Computed values

Ni3Rh3O8 [P4_332, cubic], (100) slab, slab: large
functional: DFT-r2SCAN
*H2O adsorption energy ΔE from r2SCAN: -1.26 eV
*NH3 adsorption energy ΔE from r2SCAN: -1.58 eV
E_ads(H2O) − E_ads(NH3) (r2SCAN): 0.33 eV

Mn2Co8Pt10B [R-3m, rhombohedral], (0001) slab, slab: large
functional: DFT-r2SCAN
*H2O adsorption energy ΔE from r2SCAN: -0.65 eV

Cu23O12 [P-1, triclinic], (111) slab
functional: DFT-r2SCAN
*H2O adsorption energy ΔE from r2SCAN: -0.78 eV
*NH3 adsorption energy ΔE from r2SCAN: -1.20 eV
E_ads(H2O) − E_ads(NH3) (r2SCAN): 0.42 eV

Rh6ZnAl5 [Immm, orthorhombic], (001) slab
functional: DFT-r2SCAN
*H2O adsorption energy ΔE from r2SCAN: -0.42 eV

Ni5Pt6 [P1, triclinic], (1-12) slab
functional: DFT-r2SCAN
*H2O adsorption energy ΔE from r2SCAN: -0.63 eV
*NH3 adsorption energy ΔE from r2SCAN: -1.04 eV
E_ads(H2O) − E_ads(NH3) (r2SCAN): 0.41 eV

Rh2Ir2Cu [R-3m, rhombohedral], (0001) slab
functional: DFT-r2SCAN
*H2O adsorption energy ΔE from r2SCAN: -0.51 eV
*NH3 adsorption energy ΔE from r2SCAN: -1.03 eV
E_ads(H2O) − E_ads(NH3) (r2SCAN): 0.52 eV

IrAg71Al8 [P4/m, tetragonal], (001) slab, slab: large
functional: DFT-r2SCAN
*H2O adsorption energy ΔE from r2SCAN: -0.40 eV
*NH3 adsorption energy ΔE from r2SCAN: -0.74 eV
E_ads(H2O) − E_ads(NH3) (r2SCAN): 0.34 eV

Ni16Pt15AuGe7Si24B [P1, triclinic], (001) slab
functional: DFT-r2SCAN
*H2O adsorption energy ΔE from r2SCAN: -0.41 eV
*NH3 adsorption energy ΔE from r2SCAN: -1.07 eV
E_ads(H2O) − E_ads(NH3) (r2SCAN): 0.66 eV